rhombohedral AuPd (space group R3̄m), neutral Pd monovacancy, Au-rich limit, 32-atom supercell by PBEsol -> energy of formation 1.30 eV
orthorhombic BC₂N (space group P222₁), neutral N monovacancy, biaxial ε∥ = -0.8% on (010), 64 atoms/cell by r2SCAN (remark: doubtful) -> computed largest spacing between adjacent energy levels near the Fermi level 0.976 eV; vs expt.: undoped BC2N (phase not stated): band gap 2.0 eV
hexagonal AgCo (112̄0) surface (space group P6̄m2), d_slab = 4.1 Å by PBE -> mean NN distance 2.480 Å, film thickness measured between the outermost atomic centers 2.949 Å, shortest interatomic distance 2.118 Å
trigonal AlSb (space group P3m1), Ti at the Al position, 1-in-18 replacement by LDA (remark: doubtful: it includes the strain energy of another functional's geometry) -> substitution energy 1.39 eV